First-principles data

monoclinic SrHg2InBi (space group No. 12) was studied in LDA (remark: doubtful: it includes the strain energy of another functional's geometry), where its formation energy equals -0.39 eV/atom.

Within MVS, tetragonal Co2ZnAl3 (space group No. 123) is found to have a density of states within about 0.2 eV of the Fermi level of 0.254 states/eV per atom, a spin polarisation near the Fermi level of 35.89 % and a largest spin moment on one atom of 0.765 μB.

The (010) surface of monoclinic Rb2SrSn2Se4 (space group No. 12) (6.3 Å slab) was studied in r2SCAN+D3(BJ)-ATM (remark: doubtful: it includes the strain energy of another functional's geometry), where its surface energy equals 0.45 J/m2.

W substituting for Si in TaSi2 (space group P3212) (1 in 18) was studied in rev-vdW-DF2, where its density of states within about 0.4 eV of the Fermi level equals 0.338 states/eV per atom.

orthorhombic MnPt3Cu (space group No. 63) was studied in r²SCAN (remark: not the ground state), where its net magnetic moment equals 0.90 μB/atom.

Within r²SCAN, the (110) surface of tetragonal FeZn2 (space group No. 139) (5.5 Å slab) is found to have a surface energy of 1.56 J/m2.

tetragonal Y2NiAl4Si2 (space group No. 139) was studied in r²SCAN (remark: doubtful), where its density of states within about 0.2 eV of the Fermi level equals 0.347 states/eV per atom.

tetragonal Hf2Ni2AlSb (space group No. 122) was studied in GGA-PBEsol, where its shear modulus (Hill average) equals 84.49 GPa, its Young's modulus (Hill average) equals 211.2 GPa, its elastic constant C11 equals 265.0 GPa, its elastic constant C12 equals 80.72 GPa and its elastic constant C13 equals 78.83 GPa.